DFT results

Within r2SCAN meta-GGA, Bi2O3 [C2/c, No. 15] is found to have a magnetic moment per atom of 0.00 μ_B/atom. Cs2AlClF4 [I4/mcm, No. 140] was studied in r2SCAN meta-GGA, where its ΔHf equals -3.17 eV/atom. Within optB86b-vdW, CsAgS [Cmcm, No. 63] is found to have a ΔHf of -0.75 eV/atom. LiFe4ScO8 [R3m, No. 160] was studied in r2SCAN meta-GGA, where its ΔHf equals -2.08 eV/atom. Within HSE06 hybrid DFT, monoclinic Cd3TeO6 is found to have a calculated band-gap energy of 2.44 eV. calcite-type VBO3 was studied in HSE06 hybrid DFT, where its calculated direct band gap equals 2.89 eV. Within r2SCAN+rVV10, CsMnN2 [Fd-3m, No. 227] is found to have a ΔHf of -0.41 eV/atom. Within r2SCAN+rVV10, Pd2PtS6 [P2_1/c, No. 14] is found to have a calculated band-gap energy of 0.97 eV.